Calculated properties

Crystal & Case & Theory & Remark & Result \\
\hline
α-quartz SiO2(10-10) with 7.6 vicinal silanols per nm² & reaction O-H* + Si2Cl6 → O-Si(SiCl3)Cl2* + HCl (first ligand exchange; SiCl3 = trichlorosilyl), 1.31 nm² cell & transition-state theory on rev-vdW-DF2//r²SCAN+rVV10 & r2SCAN+rVV10 missed its lab check on barriers & log10 of the barrier-crossing rate in s⁻¹ per vacant site from the gas phase at 100 °C and 1 Torr -3.4; log10 of the barrier-crossing rate in s⁻¹ per vacant site from the gas phase at 200 °C and 1 Torr -2.8; log10 of the barrier-crossing rate in s⁻¹ per vacant site from the gas phase at 300 °C and 1 Torr -2.4; log10 of the barrier-crossing rate in s⁻¹ per vacant site from the gas phase at 400 °C and 1 Torr -2.1; common logarithm of the rate coefficient in s⁻¹ for reaction from the adsorbed state at T = 100 °C 3.2; common logarithm of the rate coefficient in s⁻¹ for reaction from the adsorbed state at T = 200 °C 5.0 \\
monoclinic hafnium oxide & complex formed by a Ta-for-Hf substitution and interstitial H (Ta_{Hf}–Hᵢ), charge -1, spin 1/2, about C1 symmetry, nucleus: O with 2 Hf at 2.01 to 2.09 Å, 1 Ta at 2.09 Å and 1 H at 2.14 Å, 2.09 Å from the atom with the most spin & r²SCAN on HSE06 geometries & - & ¹⁷O quadrupole coupling constant -1.87 MHz; ∫(ρ↑ − ρ↓) dV over the atom's Voronoi cell 0.038 electrons \\
nickel disilicide & type A step (close-packed edge, {100}-type riser) between (111) terraces, fluorite structure, unreconstructed, one layer high & DFT-PBEsol & not checked against measurements; not resolved from the numerical error & prefactor A of the repulsive energy per unit length A/w² between steps a distance w apart -834 meV Å \\
gallium nitride & complex formed by a Mn-for-Ga substitution and interstitial F (Mn_{Ga}–Fᵢ), charge +1, spin 1, about Cs symmetry, nucleus: Ga with 4 N at 1.93 to 2.02 Å, 3.23 Å from the atom with the most spin & DD-PBE0 on HSE06 geometries & may be spin-contaminated & C_Q(⁶⁹Ga) 20.7 MHz; ∫(ρ↑ − ρ↓) dV over the atom's Voronoi cell 0.008 electrons \\
OH/NH-terminated β-Si₃N₄(0001) (6.0 OH/nm², 6.0 NH/nm²) & etch step (*N)2(*NH)SiF + HF(g) → (*N)(*NH)SiF2 + *NH (HF breaking the Si-N back bond (to *N), with a neighbouring group of the surface as the proton's relay), 1.50 nm² cell & HSE06-D3(BJ)//r²SCAN+rVV10 with a ωB97M-V cluster correction & r2SCAN+rVV10 missed its lab check on barriers; a higher saddle may lie on the way; a lower path may exist; the surface is metastable, as it has a lower form & intrinsic activation barrier (referenced to the adsorbed reactants) 2.25 eV; transition-state energy minus the sum of the isolated reactant energies 1.71 eV; reverse barrier height 1.50 eV \\
sapphire (alumina) & Cl-for-O substitution (Cl_{O}), net spin 1 μB at charge 0 and 0 μB at charge -1 & HSE06 + one-dimensional multiphonon theory & one charge is never the lowest (negative U); from an extrapolated curve; such values missed their lab check badly, and real capture can be far faster & electron trapping cross-section at 300 K, direct multiphonon mechanism, trap charge 0 before capture 1.4e-14 cm²; electron trapping cross-section at 150 K, direct multiphonon mechanism, trap charge 0 before capture 1.3e-14 cm²; electron trapping cross-section at 450 K, direct multiphonon mechanism, trap charge 0 before capture 1.7e-14 cm²; electron capture coefficient C_n at 300 K by direct multiphonon capture, initial charge state 0 2.6e-07 cm³/s; apparent activation energy for thermally activated electron capture, from σ_n(T) near 300 K, capture at charge 0 0.01 eV \\
cubic indium oxide & As-for-O substitution (As_{O}), charge +2, spin 1/2, about C1 symmetry, nucleus: In with 6 O at 2.10 to 2.24 Å, 3.27 Å from the atom with the most spin & DFT-HSE06 & this charge is never the stable one; the isotropic part lacks core polarization & Fermi contact hyperfine parameter a of ¹¹⁵In 19.5 MHz; ¹¹⁵In dipolar hyperfine coupling T (A∥ = A_iso + 2T) 1.93 MHz \\
interstitial P atom beneath the Mo(100) surface & 1.3 P atoms/nm², most stable site 2.15 to 4.3 Å deep & r²SCAN+rVV10 on rescaled rev-vdW-DF2 geometries & the same calculation in rev-vdW-DF2 missed its lab check on pure metals & reaction energy ΔE for PH₃(g) → absorbed P + 3/2 H₂(g) (ΔE < 0 exothermic) 3.25 eV; E_rel with respect to P_ads 6.66 eV \\
Si(100)-2×1 surface saturated with H–Si–Si–OH dimers, all oriented the same way within a row & Co atom (in C3HCoNO4; bonded to 3 C and N, and to Si of the surface) of reacted Co(CO)3(NO) (turned into C3HCoNO4 (with H from the slab, on Si)), coverage 0.85 per nm² & PBEsol ΔSCF on r²SCAN+rVV10 geometries & its lab check passed, but had no case like this; the surface is metastable, as it has a lower form; its calibration, in a metal, may not carry over; other products may be lower; less sure for a transition metal in a compound & BE(Co 2p3/2) relative to E_vac of the surface prior to adsorption (single-line experimental calibration) 784.62 eV \\
2 H at a regular Si–Si bond near the interface of SiO₂ on Si₀.₅Ge₀.₅(001) held at the Si lattice constant by strain & 1.6 Å into the Si0.5Ge0.5 from interface 1 & HISS & one site in one model; one charge is only metastable; the passivant doesn't stay bonded at the defect; the defect moves or rebonds away from this site; its rebonding leaves an atom further out short of a bond; its depth differs with its charge; the same calculation in HSE06 missed its lab check & ε(+2/+1) − E_VBM, Si₀.₅Ge₀.₅ -0.36 eV \\
reaction of the H₂PO₄⁻ anion with Si(CH₃)₂(NH₂)–NHSiH₃ (model compound for SiCN) that cleaves the Si–N linkage in water & 3 further explicit waters, etchant at 1 mol/L, associative path & LC-ωPBE-D3(BJ)/SMD//B3LYP-D4 & this method missed its lab check & free energy of the product complex with respect to the isolated reactants at 25 °C -20.0 kJ/mol \\
reaction 5 MoO2Br2(g) + 8 SiHCl3(g) + 18 H2(g) → Mo5Si3(s) + 5 SiBr2(g) + 24 HCl(g) + 10 H2O(g) & - & ωB97M(2) with measured sublimation enthalpies and rev-vdW-DF2's formation energy of the solid & the same calculation in ωB97M-V missed its lab check & enthalpy change of the reaction at 298 K 15.22 eV \\